Within dielectric-dependent r2SCAN hybrid on r2SCAN geometries, F substituting for C at the Si-core vacancy-type Frank partial dislocation in SiC (#186) (4H polytype, Burgers vector 1/4[0001], line along ⟨11-20⟩, fault plane (0001), lowest core structure found, one defect per 12.3 Å of line) (remark: the same calculation in r2SCAN missed its lab check in Si) is found to have an Eb to the dislocation (Eb > 0 attractive), EF at midgap, q_core = 0, q_bulk = +1 of 2.80 eV. Within HSE06 on r2SCAN geometries, Ni_Ga substitutional defect in the Ga core of a 60° full dislocation in GaAs (#216) (Burgers vector 1/2⟨110⟩, line along ⟨110⟩, glide plane (111), core structure: glide set, with a 5/7 ring and a single period, one defect per 16.0 Å of line) (remark: the same calculation in r2SCAN missed its lab check in Si) is found to have a dislocation binding energy of the defect with charge 0, positive if attractive of 1.15 eV.